Calculated properties

r2SCAN meta-GGA gives B on Si's site at the Si core of the basal 90° Shockley partial in carborundum in P63mc (4H polytype, Burgers vector 1/3⟨1-100⟩, line along ⟨11-20⟩, glide plane (0001), core structure: glide set, with the single-period reconstruction, one defect per 12.3 Å of line) a d_min(B–X) in bulk, X = any neighboring atom, charge state -1 of 1.76 Å and a Löwdin atomic charge on B in the bulk (q = -1) of 0.10 e.